We ran r2SCAN+D3(BJ) on a two-dimensional (2D) nanosheet of Hf$_{3}$S$_{5}$Te (No. 157) (number of layers: 4) (remark: doubtful) and found that its ionization potential is 6.0 eV.
When N$_{\mathrm{C}}$ (site 4 of 4) in tantalum vanadium carbide (Ta$_{7}$VC$_{8}$) (No. 2) (1 out of 16) is calculated with N12 (remark: doubtful: it includes the strain energy of another functional's geometry), the substitutional energy is -0.9 eV.
We ran PBEsol on thallium copper bismuth chloride (TlCu$_{2}$BiCl$_{6}$) (No. 148) and found that its calculated largest energy gap near the Fermi level is 1.968 eV and its calculated energy separation between the highest filled and lowest empty states is 1.968 eV.
We ran HSE06 on Cu$_{\mathrm{Pt}}$ (site 2 of 4) in Hf-Pt-Zn compound Hf$_{2}$Pt$_{9}$Zn (No. 123) (1 out of 18) and found that its substitutional energy is 0.8 eV.